DFT results

At the DFT (PBE) level, a neutral vacancy on the aluminum sublattice (VAl) (next to 9 Al and 3 Cu) in triclinic TaCuAl10 (space group P-1, no. 2) (36-atom supercell, elemental reference states) (remark: doubtful: it includes the strain energy of another functional's geometry) shows a defect formation energy of 0.19 eV. At the PET-OMat-S (machine-learned potential) level, neutral interstitial cobalt (Co_i) in orthorhombic IrCoNiSi6 (space group Imm2, no. 44) (36-atom supercell, elemental reference states) shows a defect formation energy of -0.34 eV. At the PET-MAD-S 1.6 (machine-learned potential) level, neutral zinc on the tellurium site (ZnTe) (4-fold site) in monoclinic Hg2ZnTe3 (space group C2, no. 5) (biaxially strained by -2% in the (100) plane (ordered-cell indices), supercell of 24 atoms, chemical potentials of the pure elements) shows a defect formation energy of 1.36 eV. According to SevenNet-0 (machine-learned potential), a neutral Ge vacancy (next to 1 Ge and 3 Sn) in Sn2SiGe3 (space group P3m1) (24-atom cell, from the pure elements) has a defect formation energy of 0.55 eV. According to PET-OMat-S (machine-learned potential), neutral gallium on the indium site (GaIn) (site 1 of 3) in trigonal ordered In0.375Ga0.25Al0.375N (space group P3m1, no. 156) (48-atom supercell, elemental reference states) has a defect formation energy of -1.55 eV. According to DFT (LDA), a neutral vacancy on the tantalum sublattice (VTa) (site 4 of 4) in monoclinic Ta5NbN6 (space group Cm, no. 8) (24-atom supercell, elemental reference states) (remark: doubtful: it includes the strain energy of another functional's geometry) has a defect formation energy of 5.04 eV. At the DFT (PBEsol) level, a neutral Co vacancy (site 2 of 2) in Co2PtCu2Al5 (space group P4mm) (40-atom cell, from the pure elements) shows a defect formation energy of 1.18 eV. According to MACE-MPA-0 (machine-learned potential), a neutral vacancy on the bromine sublattice (v_Br) in hexagonal CsVBr3 (space group P63/mmc, no. 194) (30-atom supercell, elemental reference states) (remark: not the ground state) has a defect formation energy of 3.24 eV. According to DFT (PBEsol), a neutral vacancy on the zirconium sublattice (VZr) in hexagonal ordered Hf0.5Zr0.5N (space group P-6m2, no. 187) (36-atom supercell, elemental reference states) has a defect formation energy of 4.31 eV. At the DFT (r2SCAN) level, a neutral Pd interstitial in PdNiSi2 (space group P21/m) (32-atom cell, from the pure elements) (remark: doubtful: it includes the strain energy of another functional's geometry) shows a defect formation energy of -0.13 eV. According to DFT (PBEsol), a neutral boron interstitial defect (B_i) in tetragonal ThIr2Si2 (space group P4/nmm, no. 129) (30-atom supercell, elemental reference states) has a defect formation energy of 1.48 eV. At the PET-OMat-S (machine-learned potential) level, a neutral Ru-on-Th antisite in ThRu2 (space group I41/amd) (under +1% of biaxial strain in the (001) plane, 24-atom cell, Th-rich) shows a defect formation energy of 2.75 eV. At the DFT (PBEsol) level, a neutral hydrogen interstitial defect (H_i) in 2H-tungsten(IV) selenide (space group P63/mmc, no. 194) (W-rich environment, 24 atoms per supercell) (remark: doubtful: it includes the strain energy of another functional's geometry) shows a defect formation energy of 0.96 eV. According to r²SCAN+rVV10, neutral molybdenum on the tungsten site (MoW) (next to 4 S and 2 Se) in monoclinic ordered W0.5Mo0.5SSe (space group Pm, no. 6) (24-atom supercell, elemental reference states) (remark: doubtful: it includes the strain energy of another functional's geometry) has a defect formation energy of -0.35 eV. According to r²SCAN+rVV10, a neutral hydrogen interstitial defect (H_i) in willemite-II trisilicon tetranitride (28-atom supercell, elemental reference states) (remark: doubtful: it includes the strain energy of another functional's geometry) has a defect formation energy of 3.70 eV. According to DFT (LDA), a neutral Ge vacancy (site 2 of 9) in SnGe9 (space group Cm) (30-atom cell, Sn-rich) has a defect formation energy of 1.66 eV. According to DFT (PBE), a neutral Ga-on-Sc antisite in ScInGa2Se6 (space group P-3m1) (40-atom cell, from the pure elements) has a defect formation energy of 2.53 eV. According to DFT (r2SCAN), neutral interstitial bismuth (Bi_i) in tetragonal NaBi (space group P4/mmm, no. 123) (Bi-rich environment, 32 atoms per supercell) (remark: doubtful: it includes the strain energy of another functional's geometry) has a defect formation energy of 1.74 eV. According to PBE+D3, a neutral vacancy on the tin sublattice (VSn) (site 1 of 3) in trigonal Sn3S5Se (space group P3m1, no. 156) (36-atom supercell, elemental reference states) (remark: doubtful: it includes the strain energy of another functional's geometry) has a defect formation energy of 3.42 eV. At the DFT (LDA) level, neutral zinc on the copper site (ZnCu) (site 2 of 2) in kesterite copper zinc silicon selenide (32-atom supercell, elemental reference states) (remark: doubtful: it includes the strain energy of another functional's geometry) shows a defect formation energy of 0.61 eV. At the SevenNet-0 (machine-learned potential) level, neutral gallium on the calcium site (GaCa) in orthorhombic calcium gallium sulfide (space group Cccm, no. 66) (28-atom supercell, elemental reference states) shows a defect formation energy of 4.44 eV. According to MACE-MPA-0 (machine-learned potential), a neutral vacancy on the aluminum sublattice (VAl) in wurtzite aluminium nitride (space group P63mc, no. 186) (N-rich chemical potentials, 36 atoms per supercell, biaxial ε∥ = -0.5% in (0001)) has a defect formation energy of 5.45 eV. According to DFT (LDA), neutral zirconium on the niobium site (ZrNb) in rhombohedral ZrNbCN (space group R3m, no. 160) (28-atom supercell, elemental reference states) has a defect formation energy of -0.95 eV. According to revPBE, neutral tellurium on the selenium site (TeSe) (3-fold site) in a sheet of ScSb3Se2Te4 (20-atom supercell, elemental reference states) (remark: doubtful: it includes the strain energy of another functional's geometry) has a defect formation energy of 0.57 eV. According to RPBE, neutral tin on the magnesium site (SnMg) in cubic ordered Mg2Sn0.5Si0.5O4 (space group F-43m, no. 216) (28-atom supercell, elemental reference states) (remark: doubtful: it includes the strain energy of another functional's geometry) has a defect formation energy of 5.94 eV. At the DFT (r2SCAN) level, a neutral vacancy on the tungsten sublattice (VW) (next to 4 Mo, 4 Nb and 6 W) in rhombohedral Nb2W3Mo2 (space group R3m, no. 160) (28-atom supercell, elemental reference states) (remark: doubtful: it includes the strain energy of another functional's geometry) shows a defect formation energy of 3.49 eV. According to DFT (PBEsol), a neutral hydrogen interstitial defect (H_i) in rhombohedral YIn2AlO6 (space group R3, no. 146) (40-atom supercell, elemental reference states) has a defect formation energy of 1.55 eV. At the PET-OMAD-S (machine-learned potential) level, a neutral vacancy on the iodine sublattice (VI) in monoclinic Sn6As3I2Cl (space group C2/m, no. 12) (36-atom supercell, elemental reference states) shows a defect formation energy of 1.72 eV. At the WC level, a neutral vacancy on the magnesium sublattice (VMg) (site 2 of 2) in rhombohedral ordered Mg0.75Zn0.25O (space group R-3m, no. 166) (32-atom supercell, elemental reference states) (remark: doubtful: it includes the strain energy of another functional's geometry) shows a defect formation energy of 8.58 eV. According to revPBE, neutral indium on the scandium site (InSc) in trigonal ScCu2InO4 (space group P-3m1, no. 164) (32-atom supercell, elemental reference states) (remark: doubtful: it includes the strain energy of another functional's geometry) has a defect formation energy of 5.75 eV. According to DFT (r2SCAN), neutral interstitial fluorine (F_i) in rhombohedral CdPtF6 (space group R-3, no. 148) (32-atom supercell, elemental reference states) (remark: doubtful: it includes the strain energy of another functional's geometry) has a defect formation energy of 0.50 eV. According to DFT (PBE), a neutral vacancy on the oxygen sublattice (VO) (site 3 of 3) in tetragonal RbLaRu2O6 (space group P4/mmm, no. 123) (30-atom supercell, elemental reference states) has a defect formation energy of 3.71 eV.